| Compound | System | Theory | Remark | Result |
|---|---|---|---|---|
| unsupported 6-cation-layer Hf0.5Zr0.5O2 (001) slab cleaved from the tetragonal P42/nmc phase | indexing cell: 3.6 × 3.6 × 5.2 Å, cation order: alternating Hf/Zr planes, HF coverage: 2 per 26 Å² cell on each face | one-shot HSE06 on r²SCAN+rVV10 orbitals and geometries | not checked against measurements; the bare film is only metastable; it may have no barrier to the lower form; only metastable | integral adsorption energy per HF, starting from the uncovered film (negative for exothermic uptake) -1.412 eV |
| unsupported 6-cation-layer ZrO2 (001) slab cleaved from the tetragonal P42/nmc phase | indexed in a 3.6 × 3.6 × 5.2 Å basis, double-sided HF adsorption, 1 per side per 26 Å² cell | HSE06 on r²SCAN+rVV10 geometries | not checked against measurements; the film left that phase as it relaxed, and what it became depends on the search; the bare film is only metastable | integral adsorption energy per HF, starting from the uncovered film (negative for exothermic uptake) -2.153 eV |
| substrate-free HfO2 film with a thickness of 8 cation layers, cut parallel to the (101) plane of the polar Pca21 crystal | polar axis: c, surface substitution: O by NH, 1 per face, cell area: 36 Å² | LDA on r²SCAN+rVV10 geometries | not checked against measurements; includes the effect of the field from its faces' net charge; the bare film is only metastable; it may have no barrier to the lower form; only metastable | energy of reaction of the bare film with NH3 to release H2O, per O replaced by NH (exothermic if negative) 0.792 eV |